When NiS$_6$F$_2$ (space group C2/m) is calculated with rVV10 (remark: not the ground state), the mean spacing of the layers is 5.406 Å. We ran HSE06+D3 on PtSe$_2$Br$_2$ (space group C2/m) and found that its mean spacing of the layers is 7.198 Å.